DFT results

rev-vdW-DF2 gives HNMe2 adsorbed on bare Cu(100) (coverage 0.99 per nm², intact) a shortest adsorbate–surface N–Cu distance of 2.12 angstrom.